First-principles data

When LaTi2Zn9 (No. 166) is calculated with DFT (r2SCAN), the ⟨q_Bader⟩(La) is 1.33 e, the ⟨q_Bader⟩(Ti) is 1.11 e and the ⟨q_Bader⟩(Zn) is -0.40 e. We ran DFT (r2SCAN) on La4PtSn3 (No. 25) and found that its magnetic moment is 0.05 μ_B/atom. We ran DFT (r2SCAN) on Cs2Al2As2O7 (No. 44) and found that its ΔE(VB1–VB2) is 0.41 eV. We ran DFT (r2SCAN) on Tl4MnIn3S8 (No. 166) and found that its density of states at the Fermi level with spin-orbit coupling is 0.21 per eV per atom. When SrIrSn2 (No. 63) is calculated with DFT (r2SCAN) (remark: metallic, and in good metals electrons carry most of the heat), the B/G is 1.78, the P-wave velocity VP is 3.62 km s⁻¹, the S-wave velocity VS is 2.05 km s⁻¹, the average sound velocity is 2.28 km s⁻¹, the ΘD is 234 K and the κph,min is 0.51 W/mK. When RhPd6Zn5 (No. 65) is calculated with DFT (r2SCAN), the closest Pd–Zn contact distance is 2.57 Å and the closest Rh–Pd contact distance is 2.70 Å. We ran GW (G₀W₀@HSE06) on HfNbO4 (No. 109) and found that its calculated direct gap Eg^dir is 2.11 eV, its calculated Eg (with SOC) is 2.07 eV, its quasiparticle renormalization factor Z at the VBM is 0.79 and its QP weight at the CBM is 0.80. We ran hybrid DFT (HSE06) on IrF4 (P21/c) and found that its calculated band gap is 2.05 eV. We ran hybrid DFT (HSE06) on BiTeO4 (No. 9) and found that its calculated direct gap Eg^dir is 3.93 eV, its calculated Eg (with SOC) is 3.62 eV and its calculated smallest direct gap including spin–orbit coupling (SOC) is 3.77 eV. When AgBiOSe (No. 29) is calculated with DFT (r2SCAN), the me* along a is 0.21 m_0, the electron effective mass me* along the c direction is 0.21 m_0 and the conduction-band effective mass along b is 0.40 m_0. When SrMn(BO3)2 (No. 148) is calculated with hybrid DFT (HSE06), the calculated direct gap Eg^dir is 3.73 eV. We ran DFT (r2SCAN) on AgCoS2 (No. 166) and found that its ab-plane hole mass is 2.2 m_0 and its hole effective mass along the c axis is 1.3 m_0. When KTlV2Br8 (No. 148) is calculated with r2SCAN+U+rVV10, the volume per atom is 33.9 A^3/atom. When Ta4Nb3Pt (No. 123) is calculated with DFT (r2SCAN), the calculated Eg (with SOC) is 0.00 eV. When Bi3MnSe6 (No. 11) is calculated with r2SCAN+rVV10, the closest Mn–Se contact distance is 2.48 Å and the closest Bi–Se contact distance is 2.74 Å. We ran DFT (r2SCAN) on CaMg2As2 (No. 164) and found that its electron effective mass for density of states calculations is 1.6 m_0, its effective density of states in the conduction band at 300 K is 5.2e+19 cm⁻³, its ΔE to next CB is 1.09 eV, its hole effective mass is 0.43 m_0, its hole density-of-states effective mass is 0.56 m_0 and its valence-band effective DOS at 300 K is 1.1e+19 cm⁻³.